Simulation summary

AlFI2* → AlI2* + F* on Al/Co-terminated CoAl(110) by rev-vdW-DF2 (remark: this method puts whole depositions too far uphill; an adsorbate has partly split; a bond is so stretched that an adsorbate may be little more than its pieces) -> reaction energy with each species adsorbed separately 1.09 eV
the reaction SiBr* → Br* + Si* on Si-terminated hexagonal MoSi2(10-11) by RPBE//rev-vdW-DF2 (remark: not checked against measurements; the surface itself rearranges) -> reaction energy with each species adsorbed separately -0.06 eV